Computed values

According to PBEsol, MoRh2Al3 in P4/mmm has a volume of 14 Å³ per atom.

At the PBEsol level, PdB in Cmcm (using the NiB cell parameters) shows a density of states within about 0.2 eV of the Fermi level of 0.215 states/eV per atom and a mean Fermi velocity of 6.882 10⁵ m/s.

According to LDA, Fe2PtPd in P4/mmm (under biaxial strain of +0.8% in the (001) plane) has a magnetic moment of 1.6 μB per atom.

According to PBEsol, MgYCu2 in P63/mmc has a formation energy of -0.2 eV per atom.

According to r2SCAN, HfGe in Fm-3m has a bulk modulus of 124 GPa.

At the PBEsol level, Ti3MnFe2 in P4/mmm (at 8 gigapascals) (remark: without LO-TO splitting) shows a highest zone-center phonon of 388 cm⁻¹.

According to r2SCAN, chalcopyrite ZnGeN2 (under biaxial strain of -1% in the (001) plane) has a lattice constant a of 4.512 Å, a lattice constant c of 8.851 Å, a density of 6.121 g/cm³, a mean distance to the nearest neighbour of 1.903 Å, a shortest distance from N to its first shell of neighbours of 1.862 Å and a longest distance from N to its first shell of neighbours of 2.027 Å.

At the HISS+SOC level, CdZrPbO5 in P-1 shows a theoretical smallest direct gap of 3.600 eV.

At the HSE06 level, Ti3Zn2Ga in P4/mmm (under biaxial strain of -1.5% in the (001) plane) shows a theoretical band gap of 0.0 eV.

At the r2SCAN level, Cs2LiTlCl6 in Fm-3m shows a volume of 28 Å³ per atom.

According to r2SCAN, Fr2S3 in Cmc21 has a mean electronic relative permittivity of 3.599 and a long-wavelength refractive index (mean over directions) of 1.897.

According to PBEsol, Ta3W6NbCo2 in Immm has a magnetic moment of 0.1 μB per atom.